Calculated properties

zinc-blende SiGe (space group F-43m), Au on Si's site, an ordered alloy, charge 0, spin 1/2, about Cs symmetry, nucleus: Ge with 3 Si at 2.38 to 2.41 Å and 1 Au at 2.51 Å, with the most spin, mean of 2 alike
functional: PBEsol on HSE06 geometries
remark: not the lowest state that a search found; the ground state is unsure; sensitive to the k-mesh
N↑ − N↓ in the atom's Voronoi cell: 0.126 electrons

hafnium(IV) silicate (space group #141), complex of Si-site Al and O-site N, charge +3, spin 1/2, about C1 symmetry, nucleus: Hf with 8 O at 2.07 to 2.64 Å, 3.44 Å from the atom with the most spin
functional: DD-PBE0 on HSE06 geometries
N↑ − N↓ in the atom's Voronoi cell: 0.010 electrons

diamond cubic elemental silicon (space group #227), complex of substitutional Se and substitutional Te, charge +1, spin 1/2, about C3v symmetry, nucleus: Te with 3 Si at 2.57 Å, part of the defect, 4.08 Å from the atom with the most spin
functional: DFT-HSE06
remark: probably depends on the cell's size; sensitive to the k-mesh
N↑ − N↓ in the atom's Voronoi cell: 0.011 electrons
atomic s spin population ρs (PAW sphere): 0.006 electrons
p-orbital spin population in the atom's PAW sphere: -0.002 electrons
d contribution to the site's PAW-sphere spin magnetisation: 0.002 electrons

baddeleyite-type hafnium dioxide, complex of Hf-site Mg and Hf-site Ta, charge 0, spin 1/2, about C1 symmetry, nucleus: Ta with 7 O at 1.88 to 2.27 Å, part of the defect, 3.72 Å from the atom with the most spin
functional: PBEsol on HSE06 geometries
remark: this charge is never the stable one
N↑ − N↓ in the atom's Voronoi cell: -0.002 electrons

zinc-blende GaP (space group F-43m), Ti on Ga's site, charge -1, spin 1, about Td symmetry, nucleus: Ga with 4 P at 2.35 to 2.36 Å, 7.72 Å from the atom with the most spin, mean of 12 alike
functional: DFT-HSE06
N↑ − N↓ in the atom's Voronoi cell: 0.001 electrons

monoclinic zirconium oxide (space group #14), Zr-site vanadium, charge +2, spin 1/2, about C1 symmetry, nucleus: Zr with 7 O at 2.01 to 2.32 Å, 2.15 Å from the atom with the most spin
functional: r2SCAN on HSE06 geometries
remark: a lower, rearranged state exists
N↑ − N↓ in the atom's Voronoi cell: -0.013 electrons

alpha-gallium mononitride, complex of Ga-site Li and Ga-site Sc, charge -1, spin 1/2, about C1 symmetry, nucleus: Sc with 4 N at 1.99 to 2.11 Å, part of the defect, 4.65 Å from the atom with the most spin
functional: r2SCAN on HSE06 geometries
N↑ − N↓ in the atom's Voronoi cell: 0.003 electrons

theta-aluminium oxide, complex of Al-site Hf and an O-site vacancy, charge 0, spin 1/2, on the Al site with 6 O at a mean 1.93 Å and the O site with 3 Al at a mean 1.79 Å, about Cs symmetry, nucleus: O with 2 Al at 1.75 to 1.89 Å and 1 Hf at 2.07 Å, 2.07 Å from the atom with the most spin, mean of 2 alike
functional: r2SCAN on HSE06 geometries
N↑ − N↓ in the atom's Voronoi cell: 0.043 electrons

4H-carborundum (space group #186), Si-site Nb, 4H polytype, charge -1, spin 1, on the quasi-cubic site of Si, about C3v symmetry, nucleus: Si with 4 C at 1.88 to 1.90 Å, 4.52 Å from the atom with the most spin, mean of 3 alike
functional: DFT-HSE06
N↑ − N↓ in the atom's Voronoi cell: 0.002 electrons

β-trisilicon tetranitride (space group #176), Rh at an interstitial site, charge -2, spin 1/2, about C3h symmetry, nucleus: Si with 4 N at 1.72 to 1.74 Å, 6.05 Å from the atom with the most spin, mean of 6 alike
functional: PBEsol on HSE06 geometries
remark: this charge is never the stable one
N↑ − N↓ in the atom's Voronoi cell: 0.001 electrons

cubic yttrium(III) oxide, complex of O-site F and O-site N, charge -1, spin 1/2, about C1 symmetry, nucleus: Y with 6 O at 2.24 to 2.38 Å, 3.82 Å from the atom with the most spin
functional: DD-PBE0 on HSE06 geometries
remark: this charge is never the stable one
N↑ − N↓ in the atom's Voronoi cell: 0.141 electrons

hafnium zirconate (space group #7), complex of Hf-site Al and Hf-site W, polar orthorhombic phase, Hf and Zr in alternate (001) planes, charge -2, spin 3/2, about C1 symmetry, nucleus: Hf with 7 O at 2.03 to 2.27 Å, 3.41 Å from the atom with the most spin
functional: PBEsol on HSE06 geometries
N↑ − N↓ in the atom's Voronoi cell: 0.013 electrons